Computed values

Calculations on the (0 1 0) face of wurtzite-derived N2TiZn (6.5 Å film) with DFT-PBEsol yield an ionisation energy of 4.43 eV.
Calculations on the (11-20) surface of AgAlSe2 (space group P3m1) (7.4 Å film) with DFT-HSE06 yield an ionisation energy of 6.41 eV.
Calculations on the (001) surface of alpha-TeVO4 (space group P21/c) (6.0 Å film) with r2SCAN+rVV10 yield an ionisation energy of 5.19 eV.
Calculations on the (11-20) face of trigonal Cl6LiRbTe (space group #149) (9.9 Å film) with HSE12s yield an ionisation energy of 7.45 eV.